First-principles data

DFT-HSE06 gives Ba on Ga's site in zinc-blende GaAs (space group F-43m) (remark: not converged with the cell's size; spin-orbit coupling matters here, and is left out; not checked against measurements) a (+1/0) charge transition level above the VBM of 0.30 eV and a (+1/0) charge transition level below the CBM of 1.06 eV.
harmonic transition-state theory on r2SCAN+rVV10//rev-vdW-DF2 gives the reaction MoO(acac)2(OH)* → MoO2(acac)2* + H* on Mo(321) (acac: acetylacetonate) (remark: the same calculation in rev-vdW-DF2 missed its lab check on barriers; a lower minimum than the products' lies just after the saddle) a log10 of the reverse reaction rate per site in s⁻¹ at unit coverages and 300 °C of 5.8.
DFT-HSE06 predicts that interstitial H in zinc-blende GaP (space group F-43m) (in its lowest form at each charge) (remark: it may have changed its form; not checked against measurements) has an E<sub>f</sub>(ε) − E<sub>f</sub>(0) for charge state q = +1 with E<sub>F</sub> at the VBM, biaxial strain ε = -2% in the (001) plane, most favorable orientation of 208 meV.
r2SCAN+rVV10 predicts that the reaction B-O + NH3 → B-NH2 + H-O of one molecule with one B-O bond in BSG (Si<sub>30</sub>B<sub>8</sub>O<sub>72</sub>, B:Si = 4:15) (mean over 3 typical bonds) (remark: barely checked against measurements; the glass is a bond-switching model; probably about 0.2 eV too low, to judge by coupled cluster on molecules) has a barrier height ΔE‡ relative to the infinitely separated molecule and glass of 0.77 eV.
LAK on r2SCAN geometries gives an O atom (bonded to 2 In, 1 Ga and 1 Zn; 2.82 Å from the defect) at interstitial H (charge -1; as a hydroxyl; nearest metals Ga at 2.3 Å, In at 2.8 Å, In at 2.9 Å, In at 3.2 Å and In at 3.3 Å) in amorphous InGaZnO4 (remark: such values missed their lab check; a learned potential made the glass; it may ionize in a larger cell; metals trap two of the electrons, and in HSE06 such forms are almost never as stable as charge +1) a ¹⁷O quadrupole coupling C_Q (eQV_zz/h) of 2.19 MHz.
RPBE on r2SCAN geometries predicts that [001](100) slip in IrAl (space group Pm-3m, No. 221) (remark: not checked against measurements) has an unstable stacking fault energy γ<sub>usf</sub> with relaxation only normal to the slip plane of 1285 mJ/m².
PBE0-D3(BJ)//ωB97X-D3(BJ) gives the gas-phase dissociative ionization e⁻ + C3F8 → i-C3F7⁺ + F + 2 e⁻ (parent molecule: octafluoropropane) a thermochemical threshold E<sub>th</sub>(0 K) of 14.84 eV.
DFT-r2SCAN predicts that non-polar orthorhombic (Pbcn) HfO2 with Zr on 75% of the cation sites (stress-free, one quasi-random Zr24Hf8O64 cell) (remark: not checked against measurements) has an E − E_Pca2_1 of 59.4 meV per formula unit.